DFT results

MACE-MPA-0 (machine-learned potential) predicts that Zr$_{4}$ZnCdC (P-1) has a Hill-averaged shear modulus G$_{H}$ of 42.68 GPa, an E$_{Hill}$ of 111.4 GPa, a Poisson's ratio from the Hill-averaged bulk and shear moduli of 0.306, a longitudinal sound velocity v$_{l}$ (polycrystalline) of 4.706 km s⁻¹, a shear sound speed (polycrystalline) of 2.490 km s⁻¹ and a Debye temperature derived from elastic moduli of 309.9 K.
MACE-MPA-0 (machine-learned potential) gives H4SnNI3 (R3) a Hill-averaged shear modulus G$_{H}$ of 3.87 GPa, an E$_{Hill}$ of 10.20 GPa, an elastic stiffness c11 of 17.72 GPa, an elastic stiffness c12 of 10.88 GPa, an elastic stiffness c13 of 4.95 GPa and an elastic stiffness c33 of 11.82 GPa.